{"formula": "CaCuO10Si4", "sg": "P4/ncc", "xc": "DFT-r2SCAN", "rms displacement of Ca along c at 298 K [Å]": 0.090, "u_rms of Ca perpendicular to c at 298 K [Å]": 0.089, "rms displacement of Cu along c at 298 K [Å]": 0.096, "u_rms of Cu perpendicular to c at 298 K [Å]": 0.067, "rms displacement of Si along c at 298 K [Å]": 0.082, "u_rms of Si perpendicular to c at 298 K [Å]": 0.071}
{"formula": "As4BeCdGe2", "sg": "I-4", "xc": "DFT-r2SCAN", "rms displacement of Be along c at 298 K [Å]": 0.104, "u_rms of Be perpendicular to c at 298 K [Å]": 0.106, "rms displacement of Cd along c at 298 K [Å]": 0.111, "u_rms of Cd perpendicular to c at 298 K [Å]": 0.108, "rms displacement of Ge along c at 298 K [Å]": 0.085, "u_rms of Ge perpendicular to c at 298 K [Å]": 0.089}
{"formula": "Ca2NbWO6", "sg": "P21/c", "xc": "r2SCAN+U", "rms vibrational amplitude of W in the a direction at 298 K [Å]": 0.053, "rms displacement of W along the b axis at 298 K [Å]": 0.051, "rms displacement of W along c at 298 K [Å]": 0.054, "rms vibrational amplitude of O in the a direction at 298 K [Å]": 0.082, "rms displacement of O along the b axis at 298 K [Å]": 0.082, "rms displacement of O along c at 298 K [Å]": 0.084}
{"formula": "HfMgN2", "sg": "R-3m", "xc": "DFT-r2SCAN", "rms displacement of Mg along c at 298 K [Å]": 0.066, "u_rms of Mg perpendicular to c at 298 K [Å]": 0.075, "rms displacement of Hf along c at 298 K [Å]": 0.060, "u_rms of Hf perpendicular to c at 298 K [Å]": 0.050, "rms displacement of N along c at 298 K [Å]": 0.061, "u_rms of N perpendicular to c at 298 K [Å]": 0.060}
{"formula": "CaCuFSe", "sg": "P4/nmm", "xc": "DFT-r2SCAN", "rms displacement of Ca along c at 298 K [Å]": 0.101, "u_rms of Ca perpendicular to c at 298 K [Å]": 0.090, "rms displacement of Cu along c at 298 K [Å]": 0.132, "u_rms of Cu perpendicular to c at 298 K [Å]": 0.143, "rms displacement of Se along c at 298 K [Å]": 0.096, "u_rms of Se perpendicular to c at 298 K [Å]": 0.093}
{"formula": "LiLuW2O8", "sg": "P2/c", "xc": "DFT-r2SCAN", "rms vibrational amplitude of W in the a direction at 298 K [Å]": 0.067, "rms displacement of W along the b axis at 298 K [Å]": 0.076, "rms displacement of W along c at 298 K [Å]": 0.074, "rms vibrational amplitude of O in the a direction at 298 K [Å]": 0.091, "rms displacement of O along the b axis at 298 K [Å]": 0.098, "rms displacement of O along c at 298 K [Å]": 0.093}
{"formula": "Ti3ZnN", "sg": "Cmcm", "xc": "DFT-r2SCAN", "rms vibrational amplitude of N in the a direction at 298 K [Å]": 0.061, "rms displacement of N along the b axis at 298 K [Å]": 0.067, "rms displacement of N along c at 298 K [Å]": 0.063}
{"formula": "MgPdPt2O6", "sg": "Cmmm", "xc": "DFT-r2SCAN", "rms vibrational amplitude of Pt in the a direction at 298 K [Å]": 0.048, "rms displacement of Pt along the b axis at 298 K [Å]": 0.052, "rms displacement of Pt along c at 298 K [Å]": 0.049, "rms vibrational amplitude of O in the a direction at 298 K [Å]": 0.067, "rms displacement of O along the b axis at 298 K [Å]": 0.067, "rms displacement of O along c at 298 K [Å]": 0.069}